First-principles data

When the band of the bend of OH bonded to Si (mixed with the Si-O stretch of OH bonded to Si; motion of the slab's own bonds; the 3rd highest in wavenumber of 3 such; one mode per cell) at the reacting site after the step O-H* + HfCp(NMe2)3 → O-Hf(C5H5)(NMe2)2* + HNMe2 on SiO2(101) (α-cristobalite, 4.9 single silanols/nm²) (supercell cross-section 1.6 nm²) is calculated with GGA-PBEsol (remark: not checked against measurements; the product may have lower forms), the infrared intensity (per cell, field normal to the surface) is 3.1 km/mol.